Computed values

Calculations on CoCu4In6Ir (C2/m, no. 12) with r2SCAN yield a mean distance from Co to its 8 nearest neighbours of 2.730 Å and a mean distance from Ir to its 8 nearest neighbours of 2.803 Å. Calculations on CoIr5La2Rh4 (Immm, no. 71) with PBEsol yield a mean distance from Co to its 8 nearest neighbours of 2.545 Å.